First-principles data

Crystal  Space group  System  Theory  Remark  Result
ZrInAl2  P4/mmm, #123  -  optB88-vdW  -  density of states within about 0.2 eV of the Fermi energy 0.523 states/eV per atom
NbNi2Ga  P4/mmm  -  r2SCAN  -  density of states within about 0.2 eV of the Fermi energy 0.651 states/eV per atom; average Fermi velocity 4.693 10⁵ m/s; direction-averaged Drude plasma frequency 6.112 eV; ω_p (basal plane) 6.490 eV; intraband plasma energy for polarisation parallel to the c axis 5.276 eV; orientation-averaged ρλ product 7.542 10⁻¹⁶ Ω m²
SnWS2Te2  P3m1  -  r2SCAN  doubtful  density of states within about 0.2 eV of the Fermi energy 0.409 states/eV per atom
Ti6Sc2O  P-3m1  -  r2SCAN+D3(BJ)  -  density of states within about 0.2 eV of the Fermi energy 0.853 states/eV per atom
Zr2MoAu  Fm-3m, #225  -  LDA  -  density of states within about 0.2 eV of the Fermi energy 0.779 states/eV per atom; average Fermi velocity 4.068 10⁵ m/s
Ag3TiAl4  P4/mmm  on the lattice of Ag3CoAl4  HSE06  -  density of states within about 0.2 eV of the Fermi energy 0.189 states/eV per atom
Zr4AgGa  I422  -  HSE06  -  density of states within about 0.2 eV of the Fermi energy 0.742 states/eV per atom
BaCu2Al  R-3m, #166  +2.25% axial strain in the [0001] direction  r2SCAN+D3(BJ)  -  density of states within about 0.2 eV of the Fermi energy 0.468 states/eV per atom; average Fermi velocity 6.221 10⁵ m/s
TaSb2N3  P4/mmm, #123  -  r2SCAN  -  density of states within about 0.2 eV of the Fermi energy 0.475 states/eV per atom
TaMoN2  Cmc21  on the lattice of TaNbN2  LDA  -  density of states within about 0.2 eV of the Fermi energy 0.452 states/eV per atom
W3Ni2  C2/m, #12  -  HISS  -  density of states within about 0.2 eV of the Fermi energy 0.339 states/eV per atom; polycrystalline shear modulus in the Voigt-Reuss-Hill approximation 122.9 GPa; Young's modulus (Voigt–Reuss–Hill average) 324.8 GPa; polycrystalline Poisson's ratio ν (Hill average) 0.321; v_L (polycrystal) 5.320 km s⁻¹; shear sound speed (polycrystalline) 2.730 km s⁻¹
Zr2W2C3  Imm2, #44  -  r2SCAN  -  density of states within about 0.2 eV of the Fermi energy 0.424 states/eV per atom